DFT results

gas-phase reaction GeH3(NEt2) → GeH2(NEt2) + H
functional: PBE0-D3(BJ)
Ge-H bond distance to the departing ligand in the reactant complex: 1.540 Å
sum of Wiberg-Mayer bond orders to the leaving ligand: 0.92
inverse compliance constant of the breaking bond: 251 N/m
sum of Bader atomic charges over the leaving ligand in the reactant: -0.37 e
electronic dissociation energy with fragments kept at their geometries in the reactant: 339 kJ/mol